Task: estimate the DFT (r2SCAN) result for InGaTe(01-11) surface (P3m1).
Answer: surface energy 0.24 J/m²

Task: estimate the DFT (r2SCAN) result for HfRu₆P₄(11-21) surface (P-6m2).
Answer: surface energy 2.13 J/m²

Q: What does DFT (r2SCAN) give for the (100) surface of ZnBeO2 (Pna21)?
A: The surface energy is 1.21 J/m².

Q: What does r2SCAN+rVV10 give for the (110) surface of CdZnSi2As4 (I-4)?
A: The surface energy is 0.82 J/m².

Q: What does r2SCAN+rVV10 give for ScIn₃S₆(0001) surface (R3)?
A: The surface energy is 0.41 J/m².

Q: What does r2SCAN+rVV10 give for Al₂GeS(211) surface (I-42d)?
A: The surface energy is 0.96 J/m².

Task: estimate the DFT (r2SCAN) result for Ni₃In₇(332) surface (Im-3m) (ISPIN = 1).
Answer: surface energy 0.98 J/m²

Q: What does DFT (r2SCAN) give for SnGe₃O₈(20-21) surface (P3₂21)?
A: The surface energy is 0.96 J/m².

Task: estimate the DFT (r2SCAN) result for SnTaS₂(0001) surface (P6₃/mmc).
Answer: surface energy 0.40 J/m²

Q: What does DFT (r2SCAN) give for the (111) surface of orthorhombic Fe3B (Pnma)?
A: The surface energy is 2.63 J/m².

Task: estimate the r2SCAN+rVV10 result for the (311) surface of Ba8O7 (Fm-3m).
Answer: surface energy 0.56 J/m²

Task: estimate the DFT (r2SCAN) result for antiperovskite Ti₃TlC(100) surface.
Answer: surface energy 1.87 J/m²